Simulation summary

r²SCAN+rVV10 gives IrPtTe6 (R-3) a shear modulus of 36.5 GPa, a Young's modulus of 95.1 GPa, a Poisson ratio of 0.30, a density of 9.48 g/cm³, a hydrostatic bulk modulus of 79.8 GPa and a universal anisotropy index of 0.44.